According to r2SCAN meta-GGA, intermetallic LaMgCu$_{2}$ in Pmmn has a resistivity–mean free path product along the worst axis of 21.4 ×10⁻¹⁶ Ω m². According to r2SCAN meta-GGA, intermetallic Sc$_{2}$Ir$_{2}$Ga in Immm has a resistivity–mean free path product along the worst axis of 26.3 ×10⁻¹⁶ Ω m². At the r2SCAN meta-GGA level, intermetallic SrPd$_{3}$Ga$_{2}$ in P6/mmm shows a resistivity–mean free path product along the worst axis of 67.6 ×10⁻¹⁶ Ω m². According to r2SCAN meta-GGA, intermetallic Hf$_{3}$NbRu$_{4}$ in Pmmm has a resistivity–mean free path product along the worst axis of 27.7 ×10⁻¹⁶ Ω m². According to r2SCAN meta-GGA, Ca2MnGa3 in P63/mmc has a resistivity–mean free path product along the worst axis of 50.7 ×10⁻¹⁶ Ω m². At the r2SCAN meta-GGA level, intermetallic Sc$_{4}$Pt$_{5}$ in P6$_{3}$/mcm shows a resistivity–mean free path product along the worst axis of 19.9 ×10⁻¹⁶ Ω m². According to r2SCAN meta-GGA, titanium niobium sulfide (Ti$_{3}$NbS$_{6}$) in R$\bar{3}$ has a resistivity–mean free path product along the worst axis of 85.3 ×10⁻¹⁶ Ω m². According to r2SCAN meta-GGA, Co2TiIn in P4/mmm has a resistivity–mean free path product along the worst axis of 36.0 ×10⁻¹⁶ Ω m². At the r2SCAN meta-GGA level, intermetallic TiNbCu$_{4}$ in Immm shows a resistivity–mean free path product along the worst axis of 19.0 ×10⁻¹⁶ Ω m². According to r2SCAN meta-GGA, intermetallic SrMgAg$_{4}$In$_{2}$ in R$\bar{3}$m has a resistivity–mean free path product along the worst axis of 20.8 ×10⁻¹⁶ Ω m². At the r2SCAN meta-GGA level, ordered LaCu$_{2}$Ga$_{0.5}$Al$_{0.5}$ in P$\bar{3}$m1 shows a resistivity–mean free path product along the worst axis of 16.7 ×10⁻¹⁶ Ω m². At the r2SCAN meta-GGA level, intermetallic PdIn$_{4}$ in P4/mmm shows a resistivity–mean free path product along the worst axis of 11.0 ×10⁻¹⁶ Ω m².